Formula  Space group  System  Method  Remark  ²⁹Si Fermi contact term [MHz]  ²⁹Si anisotropic hyperfine parameter b (with A∥ = a + 2b) [MHz]
diamond cubic Si  Fd-3m  Ga on Si's site next to interstitial Cr, charge 0, spin 5/2, about C3v symmetry, nucleus: Si with 3 Si at 2.34 to 2.39 Å, 1 Ga at 2.47 Å and 1 Cr at 2.74 Å, 2.74 Å from the atom with the most spin, mean of 3 alike  PBEsol on HSE06 geometries  the isotropic part lacks core polarization  1.47  -1.86
4H-SiC  P63mc  Mg on Si's site next to Ti on Si's site, 4H polytype, charge 0, spin 1, on the quasi-cubic site of Si and the quasi-cubic site of Si, about C1 symmetry, nucleus: Si with 4 C at 1.85 to 1.88 Å, 1.85 Å from the atom with the most spin  PBEsol on HSE06 geometries  the ground state is unsure; the isotropic part lacks core polarization  9.04  0.27